{"compound": "Al2B", "space_group": "P-3m1, trigonal", "method": "r²SCAN+SOC", "ΔEf [eV atom⁻¹]": 0.01}
{"compound": "Ga6P5Sb", "space_group": "P3m1, trigonal", "method": "r²SCAN", "ΔEf [eV atom⁻¹]": -0.41}
{"compound": "HgCd4S2Te3", "space_group": "R3m", "method": "optB86b-vdW", "remark": "doubtful: it includes the strain energy of another functional's geometry", "ΔEf [eV atom⁻¹]": -0.39}
{"compound": "BiYOS2", "space_group": "Ima2, orthorhombic", "method": "GGA-PBEsol", "ΔEf [eV atom⁻¹]": -1.67}
{"compound": "Ag2BaP4", "space_group": "Fddd, orthorhombic", "method": "GGA-PBEsol", "ΔEf [eV atom⁻¹]": -0.31}
{"compound": "AlSc2YN4", "space_group": "Pmmm, orthorhombic", "method": "RPA@r²SCAN", "ΔEf [eV atom⁻¹]": -1.75}
{"compound": "Ni2W", "space_group": "P6/mmm, hexagonal", "method": "RPA@r²SCAN", "ΔEf [eV atom⁻¹]": 0.02}
{"compound": "In2Ba3O5Se", "space_group": "P4/mmm, tetragonal", "method": "DFT-LDA", "ΔEf [eV atom⁻¹]": -2.32}
{"compound": "NiBa2SbO6", "space_group": "Fm-3m, cubic", "method": "TM", "ΔEf [eV atom⁻¹]": -2.07}
{"compound": "CdZr4SiC2", "space_group": "P-6m2, hexagonal", "method": "SevenNet-0 (machine-learned potential)", "ΔEf [eV atom⁻¹]": -0.71}
{"compound": "AlZnCuY", "space_group": "R3m, rhombohedral", "method": "GGA-PBEsol", "ΔEf [eV atom⁻¹]": -0.34}
{"compound": "AgLaOSe", "space_group": "P4/nmm, tetragonal", "method": "HSE", "remark": "doubtful: it includes the strain energy of another functional's geometry", "ΔEf [eV atom⁻¹]": -2.15}
{"compound": "AlAuV4C2", "space_group": "P-6m2, hexagonal", "method": "r²SCAN", "ΔEf [eV atom⁻¹]": -0.55}
{"compound": "Pb2GeSSe2", "space_group": "Imm2, orthorhombic", "method": "r²SCAN+SOC", "remark": "doubtful: it includes the strain energy of another functional's geometry", "ΔEf [eV atom⁻¹]": -0.40}
{"compound": "Pt2SO", "space_group": "Fmmm, orthorhombic", "method": "DFT-LDA", "remark": "doubtful: it includes the strain energy of another functional's geometry", "ΔEf [eV atom⁻¹]": -0.44}
{"compound": "Ta2SiC", "space_group": "P6_3/mmc, hexagonal", "method": "revTPSS", "ΔEf [eV atom⁻¹]": -0.64}
{"compound": "Al3CuY2", "space_group": "P3m1, trigonal", "method": "HSE", "ΔEf [eV atom⁻¹]": -0.52}
{"compound": "ZnAg2GeTe4", "space_group": "I-42m, tetragonal", "method": "vdW-DF2", "ΔEf [eV atom⁻¹]": -0.18}
{"compound": "Zn2Cd2MgSr", "space_group": "P-3m1, trigonal", "method": "GGA-PBEsol", "ΔEf [eV atom⁻¹]": -0.20}
{"compound": "Sr4Ag3AuP2Sb2", "space_group": "Imm2", "method": "PET-OMAD-S (machine-learned potential)", "ΔEf [eV atom⁻¹]": -0.77}
{"compound": "BaO4", "space_group": "C2/c, monoclinic", "method": "MACE-MPA-0 (machine-learned potential)", "ΔEf [eV atom⁻¹]": -1.32}
{"compound": "CdZnZrY", "space_group": "I4/mmm, tetragonal", "method": "N12", "ΔEf [eV atom⁻¹]": -0.18}
{"compound": "TaNbTiSi6", "space_group": "P2", "method": "GGA-PBEsol", "ΔEf [eV atom⁻¹]": -0.65}
{"compound": "Ga6InAs4Sb3", "space_group": "Cm, monoclinic", "method": "GGA-PBEsol", "ΔEf [eV atom⁻¹]": -0.19}